Computed values

| Crystal | Space group | Theory | Remark | E$_{mix}$ (ref. CdZn$_{2}$S$_{3}$ and CdMg$_{2}$S$_{3}$, both R3m) [meV atom⁻¹] |
|---|---|---|---|---|
| Cd2MgZn3S6 | Pm | HSE06 | doubtful: it includes the strain energy of another functional's geometry | 2.654 |